MACE-MPA-0 (machine-learned potential) run on Ga3BN3As (P3m1, No. 156) finished: lowest q = 0 optical phonon frequency ν_opt (minus sign if imaginary) = 80.35 1/cm